Simulation summary

Compound & Case & Functional & Result \\
\hline
the second intermediate in the aqueous cleavage of the Sc-O bond of ScF2(H2O)-OSc(OH)2(H2O) (a cluster model of Sc2O3) by H3PO4 & 3 further explicit waters, etchant at 1 mol/L, a path on which the metal first binds the new group; at this point: with the bond whole and a new group other than water on the metal & B3LYP-D4/C-PCM & distance between the central Sc and the leaving O 2.345 Å \\
gas-phase protolysis Sc(acac)3 + CH3OH → Sc(CH3O)(acac)2 + Hacac & Hacac: acetylacetone (enol), acac: acetylacetonate & ωB97X-D3(BJ) & length of the first reactant's scandium–oxygen bond undergoing reaction 2.09 Å; Mayer bond order of the first reactant's reacting scandium–oxygen bond 0.92; first reactant's Hirshfeld charge on scandium 0.54 e; length of the reacting H–O bond in the second reactant 0.96 Å; Mayer bond index for the H-O bond that reacts in the second reactant 0.98 \\